DFT results

* monoclinic AgBSe2 (space group C2/c, #15): r2SCAN+rVV10 average Ag Bader charge 0.34 e, average B Bader charge 0.83 e, average Se Bader charge -0.59 e
* MgPtCuZn (space group F-43m): r2SCAN partial DOS of Pt 5d states at E_F per eV and Pt atom 0.22, partial DOS of Cu 3d states at E_F per eV and Cu atom 0.078, partial DOS of Zn 3d states at E_F per eV and Zn atom 0.007
* monoclinic C9H13ClN2O6 (space group P21, #4): r2SCAN+rVV10 average C Bader charge 0.31 e, average H Bader charge 0.35 e, average O Bader charge -0.98 e, average N Bader charge -0.39 e, average Cl Bader charge -0.75 e
* tetragonal YBiTe (space group P4/nmm, #129): HSE06 computed band gap with SOC 0.00 eV
* tetragonal HfNbIn2 (space group P4/mmm, #123): r2SCAN ħω_p (intraband, unscreened) 4.68 eV, minimum Drude plasma frequency over polarization directions 4.26 eV, lowest plasmon excitation energy 14.47 eV, opaque-surface solar absorptance α_sol 45 %, visible transmittance T_vis at a film thickness of 10 nm 30 %, width of the hyperbolic frequency range 0.00 eV
* rhombohedral LaHCl2 (space group R3m, #160): r2SCAN+rVV10 mean atomic volume 22.6 Å^3/atom
* Rb2CoSe2 (space group Ibam): r2SCAN+rVV10 effective mass of electrons along the crystallographic c axis 4.1 m_e
* tetragonal Ba2PdPt4In3 (space group P-4m2, #115): r2SCAN mean Ba Bader volume 25.4 Å3, mean Pd Bader volume 21.0 Å3, mean Pt Bader volume 26.5 Å3, mean In Bader volume 19.3 Å3